NbMo$_{2}$ intermetallic in I4/mmm, (110) surface plane, 9.0 Å film by HSE => work function φ 4.44 eV
TiMo$_{2}$ intermetallic in I4/mmm by MVS => density of states within about 0.2 eV of the Fermi energy 0.802 states/eV per atom, mean Fermi velocity ⟨v$_{F}$⟩ 4.790 10⁵ m/s
NiAuZn$_{3}$ intermetallic in P2$_{1}$/m by HSE => calculated VBM–CBM gap 0.00 eV
Ir2Sn3 in C2/c by HSE12 => calculated VBM–CBM gap 0.00 eV